According to HSE06, the (Mg_Si + B_C) complex in 4H-SiC (on the quasi-cubic site of C and the quasi-cubic site of Si, net spin 1 μB at charge +2 and 2 μB at charge +1) (remark: it has rearranged away from the named sites; one charge is never the lowest (negative U); the same atoms are lower as another defect; such energies were too low in their lab check) has a vertical emission energy if radiative (electron capture at charge +2) of 1.15 eV, a vertical photoionization energy (electron release from charge +1) of 2.07 eV, a vertical emission energy if radiative (hole capture at charge +1) of 1.08 eV and a vertical photoionization energy (hole release from charge +2) of 1.99 eV.
At the HSE06 level, interstitial H near the interface of HfO2/SiO2 on Si(001) (model 2) (0.6 Å into the Si from interface 4, the lower (001) face of Si against SiO2, bonded to 1 O at charge +1, bonded to 1 Hf + 1 Si at charge -1) (remark: one site in one model; shallow levels aren't counted; its depth differs with its charge) shows a stable charge with the Fermi level at the VBM of Si of 1 e and a stable charge with the Fermi level at the CBM of Si of -1 e.
At the one-shot HSE06 on r2SCAN+rVV10 orbitals and geometries level, a free-standing (100) film of 6 cation layers cut from polar orthorhombic (Pca21) HfO2 (polar axis c, 1×2 cell, bare, doped with 2 Dy for Hf and 1 O vacancy per 51 Å² cell, dopants in the middle layers) (remark: not checked against measurements; the doped film is only metastable; the k-mesh can miss a band edge; 4f levels left out) shows an ionisation energy (face with the higher vacuum level) of 8.44 eV, an ionisation energy (face with the lower vacuum level) of 8.03 eV, an electron affinity (face with the higher vacuum level) of 3.36 eV, an electron affinity (face with the lower vacuum level) of 2.94 eV and a computed band gap (counting any surface states) of 5.09 eV.
At the r2SCAN level, an O vacancy capturing one H in amorphous In-Hf-O (In:Hf = 5:1) (remark: a learned potential made the glass; not checked against measurements; the RPA puts such levels lower in energy; leaves out sites that trap nothing; some of its traps are shallow in r2SCAN, and may ionise in a larger cell) shows a standard deviation over sites of the transition level (+1/-1) of 0.26 eV and a standard deviation over sites of the transition level (+1/-1, after any downhill hop at each charge) of 0.38 eV.
At the r2SCAN level, an O atom (bonded to 4 In; 3.98 Å from the defect) at interstitial H (charge -1; as a hydroxyl; nearest metals In at 2.5 Å, In at 2.7 Å, In at 2.7 Å, In at 2.7 Å and In at 2.8 Å) in amorphous In-Ga oxide (In:Ga = 2:1) (remark: not checked against measurements; a learned potential made the glass; metals trap two of the electrons, and in HSE06 such forms are almost never as stable as charge +1; includes a lasting rearrangement of the glass; without the cell's charged background, about 0.2 eV higher per unit of positive charge; with the core hole its sign may differ) shows an initial-state O 1s binding-energy shift (relative to its element's mean in the defect-free film) of 0.34 eV and an initial-state O 1s binding-energy shift (relative to the same atom without the defect) of 0.20 eV.
At the r2SCAN+rVV10 level, the reaction Zn-O + HCl → Zn-Cl + H-O of one molecule with one Zn-O bond in amorphous ZnSnO3 (at one 2 Å bond picked for a low transition state and for a low product, with the attacked Zn bonded to 4 O, and the leaving O to 1 Zn and 2 Sn at angles of 102° and 117° to the bond, before the molecule comes) (remark: a learned potential made the glass) shows a Bader charge of the attacked Zn of 1.34 e and a Bader charge of the leaving O of -1.28 e.
According to rev-vdW-DF2, the band of the antisymmetric C-H stretch of CH3 bonded to Si (6 modes per cell) at the reacting site after the step O-H* + SiMe3(NMe2) → O-SiMe3* + HNMe2 on TiN(111) with 1 ML O in the next-layer N positions and H on one third of the O (in-plane cell area of 0.9 nm²) (remark: an idealized termination; the product may have lower forms) has a mean length of the stretching bonds of 1.102 Å.
At the r2SCAN level, an In atom (with a share of the trapped electrons; neighbours O at 2.11, 2.23, 2.23, 2.28 and 2.42 Å; nearest metal In at 3.22 Å; 1.95 Å from the defect) at an O vacancy (charge 0; the missing O was bonded to 4 In; nearest metals In at 1.8 Å, In at 1.9 Å, In at 2.2 Å, In at 2.9 Å and In at 3.5 Å) in non-crystalline In2O3 (remark: such values missed their lab check, which had only other elements; a learned potential made the glass; it may ionize in a larger cell) shows a quadrupole coupling C_Q of ¹¹⁵In of 69 MHz and a field-gradient asymmetry η of 0.23.
According to r2SCAN, Pca2₁ Hf0.5Zr0.5O2 with 6.25% Eu on cation sites, compensated by vacancies on 1.56% of O sites (unstressed, a single quasi-random Hf15Zr15Eu2O63 supercell, uniform P reversal in which polar and spacer layers trade places) (remark: the same calculation in r2SCAN+rVV10 missed its lab check; real films switch at far lower fields) has an intrinsic coercive field from the path's steepest slope (forward) of 10.6 MV/cm and an intrinsic coercive field from the path's steepest slope (backward) of 7.4 MV/cm.
According to r2SCAN, interstitial Ru (Ru_i) diffusion in TiSi2 in Cmcm, no. 63 (cell edges ordered a < c < b) has a magnetic moment of Ru (at the transition state) of 0 μB, a relaxation volume (at the transition state) of 25.5 Å³, a shortest Ru-Si distance (at the transition state) of 2.24 Å and a shortest Ru-Ti distance (at the transition state) of 2.68 Å.
At the r2SCAN+rVV10 level, the P21/c monoclinic phase of Hf0.5Zr0.5O2 with Y dopants at 12.5% of cation sites and charge-neutralizing O vacancies at 3.12% of sites (epitaxial constraint: polar phase (001), biaxial strain 0%, orientation of lowest energy for this phase, 1 SQS, Hf14Zr14Y4O62) shows a mean bond length of O of 2.137 Å.
According to PBEsol, Sr-doped rock-salt CaO (8 Sr replacing Ca in 16 formula units) (single SQS, zero stress, space group P1, pseudocubic axes with a ≤ b ≤ c) (remark: not checked against measurements) has a lattice constant a of 4.954 Å, a lattice constant b of 4.955 Å, a lattice constant c of 4.955 Å, a volume per formula unit of 30.41 Å³ and a largest deviation of a cell angle from 90° of 0.1 degrees.